Computed values

orthorhombic hafnium disilicide (space group Cmcm), stoichiometric crystal by RPBE + transition-state theory with r2SCAN vibrations (remark: the same calculation in r2SCAN missed its lab check on diffusion in compounds; a lower path may exist) => activation energy for net-transport (non-tracer) diffusion of Hf along the c axis at 300 °C 3.47 eV, lg D of Hf parallel to c at 100 °C, mass-transport diffusivity rather than tracer diffusivity, D in cm² s⁻¹ -47.7, lg D of Hf parallel to c at 300 °C, mass-transport diffusivity rather than tracer diffusivity, D in cm² s⁻¹ -31.4, lg D of Hf parallel to c at 400 °C, mass-transport diffusivity rather than tracer diffusivity, D in cm² s⁻¹ -26.9
orthorhombic HfAl (space group Cmcm), 0.2 at.% excess Hf by RPBE + transition-state theory with r2SCAN vibrations (remark: the same calculation in r2SCAN missed its lab check on diffusion in compounds; a lower path may exist) => activation energy for net-transport (non-tracer) diffusion of Hf along the c axis at 300 °C 2.04 eV, lg D of Hf parallel to c at 100 °C, mass-transport diffusivity rather than tracer diffusivity, D in cm² s⁻¹ -33.3, lg D of Hf parallel to c at 300 °C, mass-transport diffusivity rather than tracer diffusivity, D in cm² s⁻¹ -23.7, lg D of Hf parallel to c at 400 °C, mass-transport diffusivity rather than tracer diffusivity, D in cm² s⁻¹ -21.0